Computed values

- GaInZnO4 [R3m], Hf_Ga: DD-RSH-CAM (remark: a further charge may be stable; this method missed its lab check) upper limit of the stable charge-state range 1 e, lowest value of q among the stable charge states 0.00 e
- gaseous NiCl2(cod)⁺, doublet, rearranged, cation of: dichloro(1,5-cyclooctadiene)nickel: ωB97X-D3(BJ) zero-point energy correction 5.107 eV